First-principles data

Formula; Symmetry; System; Theory; Remark; Result
Zr₃CoPtNiAl₃; P-6; -; PBEsol; -; "density of electronic states g(E) within roughly 0.2 eV on either side of the Fermi level 0.473 states/eV per atom; Hill shear modulus 63.10 GPa; E_VRH 167.0 GPa; C11 245.0 GPa; C12 86.64 GPa; C13 144.1 GPa"
Hf2ZrSe4Te2; P3m1; at 2 GPa; HSE06; -; density of electronic states g(E) within roughly 0.2 eV on either side of the Fermi level 0.108 states/eV per atom
VW2; I4/mmm; +4.5% shear strain between [001] and [110]; r2SCAN; -; "density of electronic states g(E) within roughly 0.2 eV on either side of the Fermi level 0.448 states/eV per atom; average electron speed at the Fermi level 6.788 10⁵ m/s; E(ε) − E(0) 8.359 meV/atom; stress in shear 4.200 GPa"
TiVGe4; F222; -; PBEsol; -; "density of electronic states g(E) within roughly 0.2 eV on either side of the Fermi level 0.444 states/eV per atom; Hill shear modulus 93.94 GPa; E_VRH 228.5 GPa; direction-averaged Drude plasma frequency 3.697 eV; bulk resistivity × MFP, directional mean 18.21 10⁻¹⁶ Ω m²; ν (Hill average) 0.216"
CaScSeS; R3m; -; TM; -; "density of electronic states g(E) within roughly 0.2 eV on either side of the Fermi level 0.439 states/eV per atom; average electron speed at the Fermi level 4.851 10⁵ m/s"
Ca₂CoNiIn₄; Amm2; -; PBEsol; -; "density of electronic states g(E) within roughly 0.2 eV on either side of the Fermi level 0.653 states/eV per atom; Hill shear modulus 33.08 GPa; E_VRH 84.96 GPa; ν (Hill average) 0.284; longitudinal sound velocity vl (polycrystalline) 4.079 km s⁻¹; vt (polycrystal) 2.239 km s⁻¹"
SrPdAl₃; I4mm; shear strain of +2.25% between the [001] and [110] directions; HSE06; -; "density of electronic states g(E) within roughly 0.2 eV on either side of the Fermi level 0.352 states/eV per atom; E(ε) − E(0) 0.879 meV/atom; stress in shear 0.744 GPa"
CaAlSb; I4/mmm; same cell size and shape as CaMgSb; MS-PBEl; -; density of electronic states g(E) within roughly 0.2 eV on either side of the Fermi level 0.519 states/eV per atom
EuLaZn₃In; P3m1; -; PBEsol+SOC; -; "density of electronic states g(E) within roughly 0.2 eV on either side of the Fermi level 1.438 states/eV per atom; largest atomic spin magnetic moment 6.500 Bohr magnetons; maximum on-site orbital magnetic moment (absolute value) 0.418 Bohr magnetons"
InNiSb; F-43m; -; BLYP; -; "density of electronic states g(E) within roughly 0.2 eV on either side of the Fermi level 0.439 states/eV per atom; average electron speed at the Fermi level 6.894 10⁵ m/s"
W2Co3Al; Cmmm; -; r2SCAN+SOC; -; density of electronic states g(E) within roughly 0.2 eV on either side of the Fermi level 0.631 states/eV per atom
CoB (cobalt monoboride); Pnma; under biaxial strain of +1.6% in the (001) plane; WC; -; density of electronic states g(E) within roughly 0.2 eV on either side of the Fermi level 0.249 states/eV per atom
In3GaN2Sb2; C2/m; -; LDA; -; density of electronic states g(E) within roughly 0.2 eV on either side of the Fermi level 0.220 states/eV per atom
GeSi3; R-3; +0.5% uniaxial strain along [0001]; r2SCAN; -; "density of electronic states g(E) within roughly 0.2 eV on either side of the Fermi level 0.065 states/eV per atom; E(ε) − E(0) 0.208 meV/atom; uniaxial stress (+ tensile, − compressive) 0.784 GPa"
Hf₂VSe₄Te₂; P3m1; same cell size and shape as Hf₂SnSe₄Te₂; optB88-vdW; -; "density of electronic states g(E) within roughly 0.2 eV on either side of the Fermi level 0.435 states/eV per atom; degree of spin polarisation around EF 71.68 %; largest atomic spin magnetic moment 1.502 Bohr magnetons"
Pd₂InHf; P4/mmm; same cell size and shape as Pd₂InAl; r2SCAN-L; -; "density of electronic states g(E) within roughly 0.2 eV on either side of the Fermi level 0.627 states/eV per atom; average electron speed at the Fermi level 4.876 10⁵ m/s"
SrAgO₂; P4/mmm; [001] axis strained uniaxially by +0.8%; r2SCAN+D4; -; "density of electronic states g(E) within roughly 0.2 eV on either side of the Fermi level 0.150 states/eV per atom; average electron speed at the Fermi level 8.506 10⁵ m/s; E(ε) − E(0) 0.408 meV/atom; uniaxial stress (+ tensile, − compressive) 1.101 GPa"
V2IrC; R3m; -; PBEsol+SOC; -; density of electronic states g(E) within roughly 0.2 eV on either side of the Fermi level 0.594 states/eV per atom
Co₂ZnGe₂; P-3m1; -; HSE06; -; "density of electronic states g(E) within roughly 0.2 eV on either side of the Fermi level 0.398 states/eV per atom; Hill shear modulus 66.62 GPa; E_VRH 175.8 GPa; C11 247.2 GPa; C12 98.70 GPa; C13 107.2 GPa"
Sc3PdAg2; P4/mmm; -; LDA; -; density of electronic states g(E) within roughly 0.2 eV on either side of the Fermi level 0.863 states/eV per atom
TiRuAl6; P4/mmm; -; rMS-RPBEl; -; density of electronic states g(E) within roughly 0.2 eV on either side of the Fermi level 0.399 states/eV per atom
SnMoTe₄; P-6m2; same cell size and shape as TiMoTe₄; LDA; -; density of electronic states g(E) within roughly 0.2 eV on either side of the Fermi level 0.399 states/eV per atom
Ta2W2Co; I4/mmm; -; PBEsol+SOC; not the ground state; "density of electronic states g(E) within roughly 0.2 eV on either side of the Fermi level 0.842 states/eV per atom; largest atomic spin magnetic moment 1.155 Bohr magnetons; maximum on-site orbital magnetic moment (absolute value) 0.111 Bohr magnetons"
LaAuIn2Si; Imm2; -; HSE06; -; density of electronic states g(E) within roughly 0.2 eV on either side of the Fermi level 0.248 states/eV per atom